First-principles data

| compound | space group | system | theory | remark | result |
|---|---|---|---|---|---|
| Si | Fd-3m | ordered alloy with Se on 1 of 16 Si sites, neutral Si15Se cell of symmetry F-43m, in tension along [111], other stresses relaxed | r²SCAN | - | σ_true at 1% tensile strain 1.16 GPa; σ_true at 2.5% tensile strain 2.97 GPa; σ_true at 3.1% tensile strain 3.75 GPa; σ_true at 3.8% tensile strain 4.56 GPa; σ_true at 4.1% tensile strain 4.97 GPa |
| coincidence interface of Mo(110) with O-terminated α-quartz SiO2(0001) | - | near-coincidence 17:6 cell, rotated through 4.7°, SiO2 layer under -0.9% and -4.3% in-plane strain | r²SCAN+rVV10 | the same calculation in r2SCAN missed its lab check; an idealized interface; the partner is strained, as a thick film wouldn't be; the partner has distorted; the bare oxygen-rich face may have a lower form | work of adhesion 6.42 J m⁻²; work of separation for a clean split at the interface, with no atoms transferred between the faces 6.46 J m⁻² |
| bare ruthenium (0001) substrate | - | band of the C-H stretch of CH3 bonded to N (the 5th highest in wavenumber of 5 such; one mode per cell) at the reacting site after the step Hf(NMe2)4 → Hf(NMe2)3* + NMe2*, 1.0 nm² surface cell | r²SCAN+rVV10 | the product may have lower forms | mean internuclear distance r of the bonds taking part in the stretch 1.112 Å; bond-projected interatomic force constant in Cartesian coordinates 24.4 eV/Å² |
| N on O's site in a stack of orthorhombic Hf0.5Zr0.5O2 between W(001) electrodes | - | 1.9 Å from the electrode's outer plane at interface 1, at a site bonded to 2 Hf + 1 W, 7.5×10¹³ per cm² | HSE06 | one site in one model; only its sign was checked against measurements | electron barrier shift (positive for an increase in effective work function) 0.07 eV |
| gas-phase dissociative electron attachment e⁻ + SH(NEt2) → SH⁻ + NEt2 | - | - | r²SCAN-D4//ωB97X-D3(BJ) | not checked against measurements | thermochemical threshold at 0 K 0.03 eV |
| reaction of adsorbed Zn(C2H5)2 with adsorbed IrCl(CO)3 to form adsorbed Zn(C2H5)2Cl and Ir(CO)3 on Ir(111) | - | - | rev-vdW-DF2 | a reactant or product has no intact minimum; further bonds break past the saddle | Ir-Cl bond length in the transition state (breaking bond) 2.78 Å; Zn–Cl distance in the transition state, forming bond 3.09 Å; TS imaginary mode frequency with a frozen slab (absolute value) 17 cm⁻¹; net QTAIM charge on the adsorbate in the transition state -0.22 e; ZPVE correction to the forward barrier height 0.00 eV |
| (0001) face of 4H-SiC with a single hydrogen atom on every outermost silicon | - | reaction Si-H* + MoO2Cl2 → Si-MoO2Cl* + HCl, surface cell area 0.98 nm², p = 10 Pa | transition-state theory on HSE06-D3(BJ)//r²SCAN+rVV10 | r2SCAN+rVV10 missed its lab check on sticking probabilities; a lower path may exist; on the hexagonally stacked one of this polytype's two terraces; with estimated vibrations | log₁₀ of the net reaction rate per surface site (s⁻¹) at 150 °C, side reactions ignored -25.5; log₁₀ of the net reaction rate per surface site (s⁻¹) at 250 °C, side reactions ignored -20.8; log₁₀ of the net reaction rate per surface site (s⁻¹) at 350 °C, side reactions ignored -17.5; log₁₀ of the net reaction rate per surface site (s⁻¹) at 450 °C, side reactions ignored -15.2 |
| WSi2 | I4/mmm | O at an interstitial site | LAK + defect scattering theory | not checked against measurements; only the initial slope, as a whole at.% may add far less | average residual resistivity per at.% over crystal directions, dilute limit 36.2 μΩ cm per at.% |
| standard-density a-SiO2 network prepared by the bond-switch technique | - | one H2O molecule, at rest in the lowest-energy site of one cell, centered 2.62 Å from the nearest atom of the pristine glass, shortest contact H–O 2.00 Å | r²SCAN+rVV10 | the glass is a bond-switching model | sum of the net Bader charges of the molecule's atoms -0.02 e; maximum bond length in the molecule 0.970 Å; largest single-atom displacement of the glass network 0.22 Å; E_strain (glass) 0.09 eV |
| gas-phase negative ion formation via e⁻ + SnH2I → SnH2⁻ + I | - | - | r²SCAN-D4//ωB97X-D3(BJ) | not checked against measurements | thermochemical threshold at 0 K 0.58 eV |
| Y2Ni2Ga | Immm | r2SCAN structure, axes a < b < c | PBEsol + Boltzmann transport with a constant relaxation time | the same calculation in r2SCAN missed its lab check on Hall coefficients for a constant mean free path; a component's sign depends on the scattering that is assumed; so anisotropic that a polycrystal's value can lie far from the mean | weak-field ordinary Hall coefficient at 295 K with the magnetic field along the a axis 0.344 ×10⁻¹⁰ m³/C; ordinary Hall effect (OHE) coefficient in a weak b-axis magnetic field at 295 K (negative for electrons) 4.07 ×10⁻¹⁰ m³/C; normal Hall coefficient at 295 K in a weak magnetic field parallel to c (negative for n-type conduction) 3.33 ×10⁻¹⁰ m³/C; low-field ordinary Hall constant at 295 K, averaged over field directions (positive if hole-like) 2.58 ×10⁻¹⁰ m³/C |
| clean MgO(100) | - | Cl atom (bonded to Si, and to Mg of the surface; one of 4 alike) of intact adsorbed SiCl4, adsorbed at a surface density of 0.71 × 10¹⁴ per cm² | HSE06 ΔSCF on r²SCAN+rVV10 geometries | its lab check passed, but had no case like this; a bond of the surface opens | Cl 2p3/2 binding energy (referenced to the vacuum level of the adsorbate-free surface, calibrated to one measured line) 203.83 eV |
| amorphous In-Ga-Zn oxide (In:Ga:Zn = 2:1:1) | - | In atom (with a share of the trapped electrons; neighbours O at 2.18, 2.27, 2.27, 2.30 and 2.37 Å; nearest metal In at 3.07 Å; 2.76 Å from the defect) at interstitial H (charge -1; as a hydroxyl; nearest metals Ga at 2.5 Å, Ga at 2.6 Å, In at 2.8 Å, Ga at 3.1 Å and Ga at 3.1 Å) | r²SCAN ΔSCF | not checked against measurements; a learned potential made the glass; it may ionize in a larger cell; metals trap two of the electrons, and in HSE06 such forms are almost never as stable as charge +1; includes a lasting rearrangement of the glass; without the cell's charged background, about 0.2 eV higher per unit of positive charge | E_B(In 3d) − ⟨E_B(In 3d, defect-free film)⟩ -0.35 eV |
| amorphous indium zinc oxide with an atomic In:Zn ratio of 1:3 | - | Zn atom (with a share of the trapped electrons; neighbours O at 1.98, 2.06 and 2.15 Å; nearest metal Zn at 2.44 Å; 1.75 Å from the defect) at an O vacancy holding one H (charge -1; as H on metal; the missing O was bonded to 4 Zn; nearest metals Zn at 1.3 Å, Zn at 1.7 Å, Zn at 1.7 Å, Zn at 2.8 Å and In at 3.3 Å) | r²SCAN | a learned potential made the glass; it may ionize in a larger cell; metals trap two of the electrons, and in HSE06 such forms are almost never as stable as charge +1; includes a lasting rearrangement of the glass | s-electron gain inside the atomic sphere vs. the same atom with no defect 0.09 |
| amorphous multicomponent oxide with In, Ga and Zn cations in a mole ratio of 1:2:1 | - | 18 In atoms, quenched, defect-free, sample ID 1 | LAK on r²SCAN geometries | such values missed their lab check, which had only other elements; a learned potential made the glass | average absolute nuclear quadrupole coupling constant C_Q of ¹¹⁵In across all sites 193 MHz; mean absolute ¹¹⁵In quadrupolar coupling constant C_Q over the 10 sites coordinated by 5 O atoms 214 MHz; mean absolute ¹¹⁵In quadrupolar coupling constant C_Q over the 8 sites coordinated by 6 O atoms 167 MHz |
| short-circuited TiN(111)/Hf0.5Zr0.5O2(001)/TiN(111) capacitor with a polar Pca2_1 film and Ti-terminated electrodes | - | 8 cation planes thick, ordered alloy, rock-salt TiN strained to fit the film, abrupt single-domain model, polarization counted from cubic fluorite, with 1/2 F added for each outermost cation at its top interface, polarized toward the top interface, planes counted from the interface that the polarization points away from | r²SCAN+rVV10 | not checked against measurements | layer-resolved density of states at E_F for cation layer 7 0.032 per eV per cation; layer-resolved density of states at E_F for cation layer 8 0.19 per eV per cation |